First-principles data

| Compound | Space group | Case | Method | Remark | Result |
|---|---|---|---|---|---|
| B2Al2NP3 | P3m1, trigonal | uniaxially strained by +1% along [11-20], zero transverse strain | AM05 | - | N(E) within ~0.2 eV of E_F 0.070 states/eV per atom |
| potassium iron oxide (KFeO3) | Pm-3m, cubic | fixed KOsO3 cell | DFT-HSE06 | doubtful | elastic constant C12 41.01 GPa |